First-principles data

According to DFT-PBEsol, Hf6SnBi2 (P-62m) (uniaxially strained by -1.5% along [0001]) has a volume of 22.2 Å³ per atom. According to DFT-PBEsol, Y3CoGaS7 (P63) has a volume of 19.3 Å³ per atom.